Simulation summary

Within HSE06, a Si dangling bond (backed by two Si and one O) near the interface of SiO2 on Si(001) under 1.5% biaxial tension (0.8 Å into the Si from interface 2) (remark: one site in one model; one charge is only metastable; this method failed its lab check) is found to have a vertical trap level ET − EV(Si) for charge -1 → 0 of 0.82 eV, a relaxation energy after the vertical transition from charge -1 to 0 of 0.41 eV and a configuration coordinate displacement ΔQ for the 0/-1 transition of 6.1 amu^½ Å. Within HSE06, a single Si vacancy in the near-interface region of HfO₂ on (001)-oriented Si (1.7 Å into the Si from interface 1, the upper (001) face of Si against HfO2, at a site bonded to 4 Si) (remark: one site in one model; one charge is only metastable; includes a wider rearrangement of the stack; not converged with the cell's size; this method missed its lab check; includes rebonding) is found to have a vertical trap level ET − EV(Si) for charge 0 → +1 of 0.01 eV, a relaxation energy after the vertical transition from charge 0 to +1 of 1.31 eV and a configuration coordinate displacement ΔQ for the +1/0 transition of 16.4 amu^½ Å. Within HSE06, an O vacancy near the interface of HfO₂/SiO₂ on Si(001) (2.6 Å into the amorphous SiO2 from interface 3, the second interface of SiO2 with HfO2, at a site bonded to 1 Hf + 1 Si) (remark: one site in one model; a metastable level; this method missed its lab check) is found to have a vertical trap level ET − EV(Si) for charge +1 → 0 of 1.52 eV, a relaxation energy after the vertical transition from charge +1 to 0 of 1.18 eV and a configuration coordinate displacement ΔQ for the +1/0 transition of 7.7 amu^½ Å. Within HSE06, a Si dangling bond (backed by three Si, a centre of the Pb family) near the interface of Si4O5N2 on Si(001) (0.9 Å into the Si from interface 1) (remark: one site in one model; one charge is only metastable; this method failed its lab check) is found to have a vertical trap level ET − EV(Si) for charge +1 → 0 of -0.03 eV, a relaxation energy after the vertical transition from charge +1 to 0 of 0.13 eV, a vertical trap level ET − EV(Si) for charge 0 → +1 of -0.16 eV, a relaxation energy after the vertical transition from charge 0 to +1 of 0.01 eV and a configuration coordinate displacement ΔQ for the +1/0 transition of 0.8 amu^½ Å. Within HSE06, a Si dangling bond (backed by three Si) near the interface of Al2O3/SiO2 on Si(001) (0.5 Å into the Si from interface 1, the upper (001) face of Si against SiO2) (remark: one site in one model; this method failed its lab check) is found to have a vertical trap level ET − EV(Si) for charge 0 → -1 of 1.09 eV, a relaxation energy after the vertical transition from charge 0 to -1 of 0.30 eV, a vertical trap level ET − EV(Si) for charge -1 → 0 of 0.40 eV, a relaxation energy after the vertical transition from charge -1 to 0 of 0.39 eV and a configuration coordinate displacement ΔQ for the 0/-1 transition of 3.0 amu^½ Å. Within HSE06, a Si_3≡Si• defect near the interface of the ZrO₂/SiO₂/Si(001) stack (0.6 Å into the Si from interface 1, the upper (001) face of Si against SiO2) (remark: one site in one model; this method failed its lab check) is found to have a vertical trap level ET − EV(Si) for charge 0 → -1 of 1.11 eV, a relaxation energy after the vertical transition from charge 0 to -1 of 0.29 eV, a vertical trap level ET − EV(Si) for charge -1 → 0 of 0.41 eV, a relaxation energy after the vertical transition from charge -1 to 0 of 0.41 eV and a configuration coordinate displacement ΔQ for the 0/-1 transition of 2.9 amu^½ Å. N vacancy close to the Si(001)/Si₃N₄ interface (0.2 Å into the amorphous Si3N4 from interface 2, at a site bonded to 3 Si) was studied in HSE06 (remark: one site in one model; a nearby site is lower; a lower state of another sort isn't counted; this method missed its lab check; includes rebonding), where its vertical trap level ET − EV(Si) for charge 0 → +1 equals -0.12 eV, its relaxation energy after the vertical transition from charge 0 to +1 equals 0.76 eV and its configuration coordinate displacement ΔQ for the +1/0 transition equals 7.1 amu^½ Å. N vacancy close to the Si(001)/Si₂N₂O interface (0.4 Å into the Si from interface 2, at a site bonded to 3 Si) was studied in HSE06 (remark: one site in one model; one charge is only metastable; the carrier is trapped on other atoms nearby; this method missed its lab check), where its vertical trap level ET − EV(Si) for charge +3 → +2 equals -0.26 eV, its relaxation energy after the vertical transition from charge +3 to +2 equals 0.31 eV and its configuration coordinate displacement ΔQ for the +3/+2 transition equals 2.0 amu^½ Å.